DFT results

[r2SCAN] trigonal LaMgIr2Ge2 (space group P-3m1, #164): color coordinate L* = 76, CIELAB a* = 2, color parameter b* = 3, CIELAB chroma C* = 4